r2SCAN on HSE06 geometries run on monoclinic HfO2 (P21/c, monoclinic), Mg-Y pair (Mg_Hf–Y_Hf), charge 0, spin 1/2, about C1 symmetry, nucleus: Mg with 6 O at 1.98 to 2.30 Å, part of the defect, 2.3 Å from the atom with the most spin (remark: the isotropic part lacks core polarization) finished: isotropic ²⁵Mg hyperfine coupling a = 0.65 MHz, axial ²⁵Mg hyperfine coupling b (A∥ = a + 2b) = -0.24 MHz
r2SCAN+rVV10 run on Zn0.67Mg0.33O, layered hexagonal, buckling suppressed by constraint, Al dopant on 4.17% and compensating V_cation on 2.08% of cation sites, 0 GPa, Zn29Mg16Al2O48 quasirandom supercell, single configuration finished: mean Bader charge of Zn = 1.30 e, mean Bader charge of Mg = 1.74 e, mean Bader charge of Al = 2.58 e, mean Bader charge of O = -1.48 e